Calculated properties

Within r²SCAN-L, Mg substituting for Na (Mg$_\text{Na}$) in NaInGe (F$\bar{4}$3m) (1 of 8 replaced) (remark: doubtful: it includes the strain energy of another functional's geometry) is found to have a substitution energy E$_{sub}$ of 0.52 eV.
Lu substituting for Sc (Lu$_\text{Sc}$) (site 3 of 3) in Y$_{2}$Sc$_{3}$In$_{2}$N$_{7}$ (R3m) (1 of 9 replaced) was studied in PBEsol (remark: doubtful: it relaxed to a cell whose proportions differ from the given one's by over 8%), where its substitution energy E$_{sub}$ equals 0.15 eV.